Calculated properties

layered hexagonal (held flat) ZnO with Al on 4.17% of the cation sites and compensating vacancies on 2.08% of the cation sites, stress-free, one quasi-random Zn45Al2O48 cell by r2SCAN+rVV10 -> mean Bader charge of Zn 1.31 e, mean Bader charge of Al 2.58 e, mean Bader charge of O -1.34 e
rock salt Zn0.67Mg0.33O with Sr on 4.17% of the cation sites, stress-free, one quasi-random Zn30Mg16Sr2O48 cell by r2SCAN+rVV10 -> mean Bader charge of Zn 1.31 e, mean Bader charge of Mg 1.75 e, mean Bader charge of Sr 1.50 e, mean Bader charge of O -1.47 e